Simulation summary

| crystal | system | functional | remark | E<sub>TS</sub> relative to the gas-phase reactant [eV] |
|---|---|---|---|---|
| reaction Mo(PhEt)2* → Mo(PhEt)* + PhEt* on Mo(110) precovered with 4.6 NH per nm² | 1.75 nm² cell, PhEt: ethylbenzene | r²SCAN+rVV10//rev-vdW-DF2 | the same calculation in rev-vdW-DF2 missed its lab check on clean surfaces' barriers; the path may rise further; any barrier to entering the layer is left out; only an estimate, as no saddle converged | -0.45 |